diffusion of thorium atoms along the Σ9 coincidence-site-lattice symmetric tilt boundary (221)[1$\bar{1}$0] in fcc iridium by RPBE (remark: the same calculation in r2SCAN missed its lab check) → segregation energy relative to the most stable site in bulk Ir (negative = favourable) -3.10 eV